DFT results

## B₂CaS₄ in P2₁/c, No. 14
r2SCAN results
energy of formation: -1.05 eV per atom

## TiTa4 in R-3m
r2SCAN results
energy of formation: 0.04 eV per atom

## PdGeO4 in C2/m
r2SCAN+rVV10 results
energy of formation: -1.11 eV per atom

## AuGaV in P2₁/m, No. 11
r2SCAN results
energy of formation: -0.25 eV per atom

## Zr8C4N3 in C2/m
r2SCAN results
energy of formation: -1.38 eV per atom

## C10H8Br2CdCl2N2 in P21/c
r2SCAN+rVV10 results
energy of formation: -0.16 eV per atom

## La₂Rh₂Zn in C2/c, No. 15
r2SCAN results
energy of formation: -0.72 eV per atom

## Sc₃Si₅ in Fdd2, No. 43
r2SCAN results
energy of formation: -0.62 eV per atom
measured: Sc3Si5 (AlB2 type, P6/mmm): formation enthalpy = -569 kJ/mol (298 K)